{"compound": "amorphous SiO2 with 4.1 Si-CH3 per nm²", "system": "N atom (in a molecule with no bond to the surface; bonded to H, C and N; donating an H bond to O) of intact adsorbed 1,2,4-triazole, coverage 0.69 per nm²", "method": "HSE06 ΔSCF on r²SCAN+rVV10 geometries", "remark": "not checked against measurements; one small patch, and a learned potential made the glass", "core-level N 1s binding-energy shift (relative to N bonded to H, C and N in gaseous triazole) [eV]": -1.91}